First-principles data

* gas-phase reaction Ti(NEtMe)4 → TiH(NEtMe)3 + MeN=CHMe: transition-state theory on ωB97M-V//PBE0-D3(BJ) (remark: not checked against measurements) log10(k∞/s⁻¹) at 200 °C -8.1, log10(k∞/s⁻¹) at 300 °C -4.5, log10(k∞/s⁻¹) at 400 °C -1.9
* Pca2₁ ZrO2 with 9.38% Mg on cation sites, compensated by vacancies on 4.69% of O sites, stress-free, Zr29Mg3O61 SQS supercell, one configuration: DFT (r2SCAN) (remark: not checked against measurements; a more distorted form of the stress-free polar phase is lower) mean optical dielectric constant 4.80
* Hf(OEt)4 adsorbed on β-Si3N4(0001) with 6.0 NH2 and 6.0 NH per nm², coverage 0.67 per nm², intact: RPBE-D3//r2SCAN+rVV10 (remark: not checked against measurements; counts from the monomer, though the vapour can be largely dimers) E_ads (negative for stable adsorption) -1.35 eV
* adsorbed Ir(cyclo-C(CHCH3)CHCHCHCH) on the (111) facet of iridium: rev-vdW-DF2 shortest adsorbate-surface Ir-Ir bond length 2.50 Å, d_min(C–Ir), adsorbate C to surface Ir 2.20 Å, maximum C-C bond length within the adsorbate 1.53 Å, longest intra-adsorbate Ir-C bond length 2.24 Å
* gallium zinc oxide (amorphous, 1 Ga per 1 Zn), Zn atom (neighbours O at 1.84, 1.91 and 2.05 Å; nearest metal Zn at 2.87 Å; 2.02 Å from the defect) at an O vacancy (charge +1; the missing O was bonded to 2 Ga and 2 Zn; nearest metals Ga at 1.7 Å, Zn at 2.0 Å, Ga at 2.5 Å, Zn at 2.7 Å and Zn at 2.9 Å): LAK on r2SCAN geometries (remark: not checked against measurements; a learned potential made the glass; the isotropic part lacks core polarization; this form is never the stable one in HSE06) isotropic part of the ⁶⁷Zn hyperfine interaction 49.7 MHz, zinc-67 principal hyperfine parameter A of smallest magnitude 41.4 MHz, principal ⁶⁷Zn HFCC (middle in magnitude) 43.7 MHz, ⁶⁷Zn hyperfine tensor eigenvalue of greatest magnitude 63.9 MHz
* orthorhombic Hf0.5Zr0.5O2(100) on amorphous SiO2, Hf atom (bonded to 7 O at 1.94 to 2.31 Å; 3.8 Å from the defect's centre; 1.4 Å into the orthorhombic Hf0.5Zr0.5O2 from the interface) at interstitial H (charge +1; 1.4 Å into the amorphous SiO2 from the interface) in a stack: r2SCAN ΔSCF on HSE06 geometries (remark: atoms' shifts narrowly missed their lab check; one small model of the interface; the alloy is an ordered stand-in; the frozen core made Hf's shifts 21% too large in test molecules) Hf 4f core-level shift relative to the same atom in the defect-free structure 0.19 eV
* indium gallium oxide (amorphous, 3 In per 1 Ga), In atom (bonded to 6 O at 2.05 to 2.29 Å), defect-free, melt-quenched sample 2: HSE06 on r2SCAN geometries (remark: such values missed their lab check, which had only other elements; a learned potential made the glass) ¹¹⁵In nuclear quadrupole coupling constant (C_Q) -240 MHz
* a shorted capacitor of polar (Pca21) HfO2 (001) between Rh(111) electrodes, 8 cation planes thick, fcc Rh strained to fit the film, abrupt single-domain model, polarization counted from cubic fluorite, at the interface that the polarization points toward: r2SCAN+rVV10 (remark: not checked against measurements; the electrode is strained by up to 5.8%) interfacial separation (outermost film cations to first electrode plane) 2.45 Å, electrode rumpling (first atomic layer) 0.34 Å, electrode Bader charge (half nearest the interface) -1.99 e/nm², mean O Bader charge (outermost O sites of the film) -1.22 e, height of the film's outermost O atom relative to its last cation plane 0.36 Å
* CH2NH2 adsorbed on the Al/Co-terminated CoAl(110) surface: RPBE//rev-vdW-DF2 (remark: the same calculation in rev-vdW-DF2 missed its lab check) ΔE_f (vs. CH4(g), NH3(g), H2(g)) 1.37 eV
* BH3* + Cl* → BH2* + HCl* step on the (111) surface of Cu: RPBE//rev-vdW-DF2 energy barrier measured from the isolated adsorbed reactants 1.47 eV
* the reaction CH2CH* + O* → C2H2* + OH* on Ni(111): RPBE//rev-vdW-DF2 energy barrier measured from the isolated adsorbed reactants 1.10 eV
* gaseous BiCl3, name: bismuth trichloride: ωB97X-D3(BJ) Hirshfeld charge q(Bi) 0.62 e, q_Hirshfeld per Cl atom -0.21 e
* melt-quenched amorphous InGaZnO4 (quench rate 3 K/ps), O atom (neighbours Ga at 1.82 Å (which has 4 O), Ga at 1.87 Å (3 O), In at 2.08 Å (5 O); 2.58 Å from the defect) at an O vacancy holding one H (charge -1; as H on metal; the missing O was bonded to 1 In and 2 Ga; nearest metals Ga at 1.6 Å, In at 1.6 Å, Ga at 2.2 Å, In at 3.1 Å and Ga at 3.6 Å): LAK ΔSCF on r2SCAN geometries (remark: not checked against measurements; a learned potential made the glass; metals trap two of the electrons, and in HSE06 such forms are almost never as stable as charge +1; without the cell's charged background, about 0.2 eV higher per unit of positive charge) O 1s XPS binding energy shift vs. the mean over O atoms in the defect-free film 0.07 eV
* surface reaction CH2NCH2_ads → CH2NCH_ads + H_ads on NiSi(111), Ni/Si termination: r2SCAN+rVV10//rev-vdW-DF2 (remark: not checked against measurements) reaction energy E_rxn, non-interacting separate adsorbates 0.05 eV
* MoCl5 adsorbed on the clean W(110) surface, coverage 0.88 per nm², reacted: split into MoCl2 (on W) and 3 × Cl (on W), 3 Mo-Cl bonds opened: r2SCAN+rVV10 (remark: this method missed its lab check; other products may be lower) ΔE_ads, reactive, from the gas phase (exothermic < 0) -9.06 eV
* gaseous AlMe3(PH3)⁻, doublet, anion of: trimethyl(phosphine)aluminium: ωB97X-D3(BJ) (remark: the ion is at best metastable) zero-point energy E_ZP 3.463 eV
* initially bare Al(110), after adsorbing 8.9 Cl per nm², 0.90 nm² cell: r2SCAN+rVV10 (remark: a rebuilt layer, which a real surface needn't reach) mean net atomic charge (Bader) of added Cl with 1 Al neighbours -0.82 e, mean bonded Cl-Al interatomic distance, added Cl attached to 1 Al 2.103 Å
* amorphous SiO2 surface with 4.1 OH nm⁻², etch step (*O)3Si(OH) + HCl(g) → (*O)3SiCl + H2O(g) (HCl replacing OH), starting geometry around one Si atom: Si-O bonds of 1.60, 1.63, 1.64 and 1.64 Å, in a cell of 1.45 nm²: transition-state theory on RPBE//r2SCAN+rVV10 (remark: r2SCAN+rVV10 missed its lab check on barriers; one patch of a glass that a learned potential made; one site of one small amorphous model; the surface is metastable, as it has a lower form) log10 of the rate per vacant site in s⁻¹ for barrier crossing from the gas phase, 1 Torr and 25 °C -18.7, log10 of the rate per vacant site in s⁻¹ for barrier crossing from the gas phase, 1 Torr and 250 °C -9.7, log10 of the rate per vacant site in s⁻¹ for barrier crossing from the gas phase, 1 Torr and 600 °C -4.9
* clean (111) surface of rhodium, O atom (bonded to S, and to Rh of the surface) of intact adsorbed SOCl2, coverage = 1.01/nm2: r2SCAN+rVV10 (remark: at best metastable, as a reacted form is lower) d(O–S) 1.49 Å, O(adsorbate)-Rh(surface) bond distance 2.23 Å, height above the topmost non-hydrogen atom of the adsorbate-free surface 2.2 Å
* Si–N bond cleavage by aqueous OH⁻ in the silicon nitride cluster model Si(OH)3-NH2, 1 M etchant, 4 more waters treated explicitly, associative channel: ωB97M-V/SMD//B3LYP-D4 (remark: this method missed its lab check) ΔG(TS4) vs. separated reactants (Si–N cleavage, 25 °C) -10.6 kJ/mol, G(product complex) − G(separated reactants) at 25 °C -51.8 kJ/mol
* CoSi2 (Fm-3m, no. 225), freestanding 1.84-nm-thick (111)-oriented thin film, conduction along [10-1] at 300 K, slab of 18 atomic layers cleaved to leave Si 0.77 Å above the underlying Co plane on each face, ordered array of 8.2 H adatoms per nm² on the upper face: DFT (r2SCAN) (remark: not checked against measurements) ballistic conductance per unit width for a Fermi level shift of -0.2 eV 17.5 G₀/nm, ballistic conductance per unit width for a Fermi level shift of -0.1 eV 16.4 G₀/nm, ballistic conductance per unit width for a Fermi level shift of +0.1 eV 15.3 G₀/nm, ballistic conductance per unit width for a Fermi level shift of +0.2 eV 14.3 G₀/nm
* trivalent Si center back-bonded to two Si atoms and one O atom near the interface of Si(001)/SiO2/HfO2, bottom interface Si(001)/SiO2, no. 4, 0.5 Å on the Si side: hybrid DFT (HSE06) (remark: one site in one model) total spin magnetisation in charge state -1 0.00 μ_B, Si–O bond length, the shortest bond of the Si atom, in charge state -1 1.697 Å, IAO charge on the silicon atom (q = -1) 0.20 e
* alpha-Al2O3 (R-3c), N on O's site next to a vacancy of Al, in its lowest form at each charge: DD-r2SCAN (remark: the supercell may bias an open shell's anisotropy; not checked against measurements) minimum principal component of the elastic dipole tensor, charge state -3, Fermi level at the valence band maximum (positive for expansion) 1.9 eV, intermediate principal component of the defect elastic dipole in charge state -3, Fermi energy at the valence-band maximum, positive for a defect that expands the host 21.2 eV, maximum eigenvalue of the elastic dipole tensor P_ij for q = -3 and E_F = E_VBM (positive = expansive) 23.1 eV
* isolated system of two neutral rhodium atoms, unrestricted formalism, lowest electronic state obtained: scalar-relativistic ωB97M-V (remark: unlike r2SCAN's) net number of unpaired electrons at 1.2 Å 0.00, net number of unpaired electrons at 1.3 Å 0.00
* the gas-phase ion-pair formation e⁻ + HfS2 → HfS⁺ + S⁻ + e⁻: CCSD(T)//ωB97X-D3(BJ) (remark: not checked against measurements) reaction threshold energy from thermochemistry at 0 K 10.01 eV
* slab model of the monoclinic Hf0.5Zr0.5O2 (111) surface (P21/c, free-standing, 4 cation layers), Hf and Zr ordered on alternating planes, unpassivated: r2SCAN+rVV10 (remark: not checked against measurements) average bond distance in metal layer 1 counting inward from the surface (mean of top and bottom) 2.108 Å, average bond distance in metal layer 2 counting inward from the surface (mean of top and bottom) 2.130 Å
* CaSi (Cmcm, no. 63), off-center O on the Si site: RPBE (remark: not checked against measurements; a host atom left its site as it relaxed) defect formation energy relative to the lowest-energy O site at the Ca-rich limit where a native defect becomes spontaneous 0.00 eV, defect formation energy relative to the lowest-energy O site at the Si-rich limit where a native defect becomes spontaneous 1.84 eV, defect formation energy relative to the lowest-energy O site, with chemical potentials halfway between their extremes 0.72 eV
* NaTl-type LiCd: PBEsol + Boltzmann transport with electron-phonon scattering (remark: the same calculation in r2SCAN missed its lab check) phonon-limited electrical resistivity at 295 K 7.82 micro-ohm cm, phonon-limited electron mean free path at 295 K, calculated as ρλ divided by the phonon-limited resistivity 12.7 nm
* amorphous InGaZnO_x (In/Ga/Zn molar ratio 2/1/2), O atom (neighbours In at 2.07 Å (which has 5 O), Zn at 2.08 Å (4 O), In at 2.17 Å (5 O); 2.79 Å from the defect) at an O vacancy holding one H (charge +1; as H on metal; the missing O was bonded to 3 In and 1 Ga; nearest metals Ga at 1.9 Å, In at 2.2 Å, In at 2.4 Å, In at 2.5 Å and Ga at 3.4 Å): HSE06 on r2SCAN geometries (remark: such values missed their lab check; a learned potential made the glass) ¹⁷O quadrupolar coupling constant C_Q 6.26 MHz, asymmetry parameter of the nuclear quadrupole interaction 0.27
* clean (0001) surface of ruthenium, C atom (in C9H10O3Ru; bonded to 3 C, and to Ru of the surface) of reacted tricarbonyl(2,3-dimethylbutadiene)ruthenium (split into C8H10O2Ru (on Ru) and CO (on Ru)), coverage = 0.99/nm2: r2SCAN ΔSCF on r2SCAN+rVV10 geometries (remark: its lab check passed, but had no case like this; other products may be lower) C 1s BE (vs. E_F, one-point calibration to experiment) 284.35 eV
* adsorbed MoO2F2 on Mo(321): rev-vdW-DF2 (remark: this method missed its lab check on binding energies; some starts fell apart, so it may be short-lived) ΔG_ads (harmonic approximation, 200 °C, 10 Pa) -3.76 eV, ΔG_ads (harmonic approximation, 300 °C, 10 Pa) -3.47 eV, ΔG_ads (harmonic approximation, 400 °C, 10 Pa) -3.19 eV
* gas-phase reaction Te(NHtBu)2 → Te(NHtBu) + NHtBu: ωB97M-V//PBE0-D3(BJ) (remark: not checked against measurements) bond dissociation enthalpy (BDE) at 298 K 205.6 kJ/mol, Gibbs free energy of reaction at 298 K and 1 bar 142 kJ/mol, Gibbs free energy of reaction at 500 K and 1 bar 98 kJ/mol, Gibbs free energy of reaction at 700 K and 1 bar 53 kJ/mol